lithium copper manganese selenide (LiCu3MnSe4) (space group P-43m), neutral Cu on the Mn site, 36-atom simulation cell by DFT-HSE06 -> cell spin magnetic moment 6.026 μ_B, largest single-site spin moment (m_max) 3.819 μ_B
lithium magnesium ruthenium oxide (Li2MgRuO4) (space group P2/m), neutral native Li interstitial, 32-atom simulation cell by vdW-DF-cx -> cell spin magnetic moment 6.985 μ_B, largest single-site spin moment (m_max) 1.305 μ_B
HfGeO4 (space group I41/a), As substituting for O, 1 in 16 by r²SCAN+D3(BJ)-ATM -> cell spin magnetic moment 1 μ_B, largest single-site spin moment (m_max) 0.193 μ_B
tribarium silicate (Ba3SiO5) (space group I4/mcm), Mn replacing Si, on 1 of 4 sublattice sites by optPBE-vdW -> cell spin magnetic moment 3.001 μ_B, largest single-site spin moment (m_max) 2.405 μ_B
BZO (BaZrO3) (space group I4/mcm), C replacing O (6-fold site), on 1 of 24 sublattice sites by r²SCAN+rVV10 -> cell spin magnetic moment 2 μ_B, largest single-site spin moment (m_max) 1.161 μ_B
rock-salt tin monotelluride, vanadium replacing Sn, on 1 of 16 sublattice sites by DFT-r2SCAN -> cell spin magnetic moment 3 μ_B, largest single-site spin moment (m_max) 2.855 μ_B
GaIn2P2As (space group Cm), neutral In monovacancy (site 1 of 4), 36-atom simulation cell by optB88-vdW (remark: doubtful: the moment doesn't fit the electron count, so bands are partly filled on this k-mesh) -> cell spin magnetic moment 1.166 μ_B, largest single-site spin moment (m_max) 0.223 μ_B
Ni2Mo3O8 (space group P63mc), Zn substituting for Ni (6-fold site), 1 in 4 by DFT-r2SCAN -> cell spin magnetic moment 6 μ_B, largest single-site spin moment (m_max) 1.656 μ_B
scandium indium sulfide (ScIn3S6) (space group R3), Ti replacing In (site 1 of 3), on 1 of 12 sublattice sites by DFT-r2SCAN -> cell spin magnetic moment 1 μ_B, largest single-site spin moment (m_max) 0.708 μ_B
rhombohedral CaUO4, neutral Ca monovacancy, 24-atom simulation cell by optB86b-vdW+U -> cell spin magnetic moment 2 μ_B, largest single-site spin moment (m_max) 0.239 μ_B
Ba2PI (space group R-3m), neutral Ba monovacancy, 28-atom simulation cell by DFT-PBEsol -> cell spin magnetic moment 2 μ_B, largest single-site spin moment (m_max) 0.410 μ_B
hexagonal gallium sesquisulfide, Pb replacing Ga (site 2 of 2), on 1 of 12 sublattice sites by DFT (LDA) (remark: doubtful) -> cell spin magnetic moment 0.232 μ_B, largest single-site spin moment (m_max) 0.082 μ_B